Computed values

amorphous phase of In-Ga-Zn-O with 3:2:1 cation stoichiometry, In atom (neighbours O at 2.05, 2.08, 2.09, 2.13 and 2.61 Å; nearest metal Ga at 3.18 Å; 2.47 Å from the defect) at an O vacancy (charge +2; the missing O was bonded to 2 In, 1 Ga and 1 Zn; nearest metals In at 2.5 Å, Zn at 2.5 Å, In at 2.6 Å, Ga at 3.1 Å and Ga at 3.1 Å) by LAK on r²SCAN geometries (remark: such values missed their lab check, which had only other elements; a learned potential made the glass) → nuclear quadrupole interaction constant C_Q(¹¹⁵In) -248 MHz, EFG asymmetry parameter η 0.45
amorphous phase of In-Ga-Zn-O with 2:3:1 cation stoichiometry, In atom (bonded to 5 O; 2.65 Å from the defect) at interstitial H (charge +1; as a hydroxyl; nearest metals Ga at 2.4 Å, Ga at 2.5 Å, In at 2.7 Å, Ga at 2.9 Å and Ga at 3.0 Å) by HSE06 on r²SCAN geometries (remark: such values missed their lab check, which had only other elements; a learned potential made the glass) → nuclear quadrupole interaction constant C_Q(¹¹⁵In) 269 MHz
amorphous form of In2O3, In atom (bonded to 5 O at 2.08 to 2.19 Å), defect-free, quenched sample 6 by r²SCAN with semicore states (remark: such values missed their lab check, which had only other elements; a learned potential made the glass) → nuclear quadrupole interaction constant C_Q(¹¹⁵In) 281 MHz
amorphous In-Ga-Zn oxide (In:Ga:Zn = 10:1:1), In atom (bonded to 5 O at 2.05 to 2.19 Å), defect-free, quenched sample 5 by r²SCAN with semicore states (remark: such values missed their lab check, which had only other elements; a learned potential made the glass; the sign means little, as η is near 1) → nuclear quadrupole interaction constant C_Q(¹¹⁵In) -215 MHz
amorphous In-Zn-O with In:Zn = 2:1, In atom (bonded to 5 O; 2.85 Å from the defect) at interstitial H (charge -1; as H on metal; nearest metals In at 2.0 Å, In at 2.1 Å, In at 2.8 Å, In at 3.0 Å and Zn at 3.0 Å) by LAK on r²SCAN geometries (remark: such values missed their lab check, which had only other elements; a learned potential made the glass; usually not the lowest form at this charge; includes a lasting rearrangement of the glass) → nuclear quadrupole interaction constant C_Q(¹¹⁵In) 154 MHz
amorphous In-Zn-O with In:Zn = 1:1, In atom (bonded to 5 O; to 4 O without the defect; 3.03 Å from the defect) at an O vacancy (charge +2; the missing O was bonded to 2 In and 2 Zn; nearest metals Zn at 2.1 Å, In at 2.3 Å, Zn at 2.5 Å, In at 3.0 Å and In at 3.6 Å) by r2SCAN (remark: such values missed their lab check, which had only other elements; a learned potential made the glass; includes a lasting rearrangement of the glass) → nuclear quadrupole interaction constant C_Q(¹¹⁵In) -336 MHz, EFG asymmetry parameter η 0.72
amorphous In-Ga-O with In:Ga = 1:1, In atom (bonded to 6 O; 2.77 Å from the defect) at interstitial H (charge -1; as H on metal; nearest metals Ga at 1.5 Å, In at 2.0 Å, In at 2.8 Å, Ga at 3.1 Å and In at 3.5 Å) by HSE06 on r²SCAN geometries (remark: such values missed their lab check, which had only other elements; a learned potential made the glass; usually not the lowest form at this charge) → nuclear quadrupole interaction constant C_Q(¹¹⁵In) -102 MHz
amorphous In-Ga-O with In:Ga = 2:1, In atom (with a share of the trapped electrons; neighbours O at 2.24, 2.24, 2.27, 2.35 and 2.36 Å; nearest metal In at 2.97 Å; 2.15 Å from the defect) at an O vacancy (charge 0; the missing O was bonded to 4 In; nearest metals In at 1.6 Å, In at 2.2 Å, In at 2.2 Å, In at 2.6 Å and In at 3.6 Å) by HSE06 on r²SCAN geometries (remark: such values missed their lab check, which had only other elements; a learned potential made the glass; the sign means little, as η is near 1) → nuclear quadrupole interaction constant C_Q(¹¹⁵In) -28 MHz, EFG asymmetry parameter η 0.83
amorphous In-Ga-Zn oxide (In:Ga:Zn = 5:1:6), In atom (bonded to 6 O; 2.54 Å from the defect) at interstitial H (charge +1; as a hydroxyl; nearest metals Zn at 2.2 Å, In at 2.5 Å, Zn at 2.5 Å, In at 2.5 Å and In at 2.6 Å) by r2SCAN (remark: such values missed their lab check, which had only other elements; a learned potential made the glass) → nuclear quadrupole interaction constant C_Q(¹¹⁵In) 153 MHz, EFG asymmetry parameter η 0.52
amorphous In-Ga-O with In:Ga = 1:2, In atom (bonded to 7 O at 2.08 to 2.62 Å), defect-free, quenched sample 7 by LAK on r²SCAN geometries (remark: such values missed their lab check, which had only other elements; a learned potential made the glass) → nuclear quadrupole interaction constant C_Q(¹¹⁵In) -261 MHz
amorphous phase of In-Ga-Zn-O with 2:1:3 cation stoichiometry, In atom (bonded to 5 O; to 6 O without the defect; 2.41 Å from the defect) at an O vacancy holding two H (charge +2; as one H on metal and a hydroxyl; the missing O was bonded to 3 In and 1 Zn; nearest metals In at 2.0 Å, Zn at 2.3 Å, In at 2.4 Å, In at 2.8 Å and Zn at 2.8 Å) by HSE06 on r²SCAN geometries (remark: such values missed their lab check, which had only other elements; a learned potential made the glass) → nuclear quadrupole interaction constant C_Q(¹¹⁵In) -256 MHz
amorphous In-Zn-O with In:Zn = 5:1, In atom (with a share of the trapped electrons; neighbours O at 2.16, 2.20, 2.21 and 2.22 Å; nearest metal In at 2.88 Å; 1.73 Å from the defect) at an O vacancy (charge 0; the missing O was bonded to 3 In; nearest metals In at 1.6 Å, In at 1.7 Å, In at 2.0 Å and In at 3.8 Å) by r2SCAN (remark: such values missed their lab check, which had only other elements; a learned potential made the glass) → nuclear quadrupole interaction constant C_Q(¹¹⁵In) 186 MHz, EFG asymmetry parameter η 0.45
amorphous In-Ga-Zn oxide (In:Ga:Zn = 1:3:2), In atom (bonded to 5 O; 2.51 Å from the defect) at an O vacancy (charge +2; the missing O was bonded to 1 In and 2 Ga; nearest metals Ga at 2.4 Å, In at 2.5 Å, Ga at 2.5 Å, Zn at 2.9 Å and Zn at 3.3 Å) by LAK on r²SCAN geometries (remark: such values missed their lab check, which had only other elements; a learned potential made the glass) → nuclear quadrupole interaction constant C_Q(¹¹⁵In) 260 MHz
amorphous phase of In-Ga-Zn-O with 5:1:3 cation stoichiometry, In atom (bonded to 6 O; 3.44 Å from the defect) at an O vacancy holding one H (charge -1; as H on metal; the missing O was bonded to 3 In and 1 Zn; nearest metals In at 1.6 Å, In at 2.0 Å, Zn at 2.1 Å, In at 2.7 Å and In at 3.4 Å) by HSE06 on r²SCAN geometries (remark: such values missed their lab check, which had only other elements; a learned potential made the glass; it may ionize in a larger cell; metals trap two of the electrons, and in HSE06 such forms are almost never as stable as charge +1) → nuclear quadrupole interaction constant C_Q(¹¹⁵In) -202 MHz
amorphous phase of In-Ga-Zn-O with 4:1:1 cation stoichiometry, In atom (bonded to 6 O; 3.95 Å from the defect) at an O vacancy (charge 0; the missing O was bonded to 3 In; nearest metals In at 1.5 Å, In at 2.3 Å, In at 2.8 Å, In at 3.8 Å and In at 3.9 Å) by LAK on r²SCAN geometries (remark: such values missed their lab check, which had only other elements; a learned potential made the glass; includes a lasting rearrangement of the glass) → nuclear quadrupole interaction constant C_Q(¹¹⁵In) -95 MHz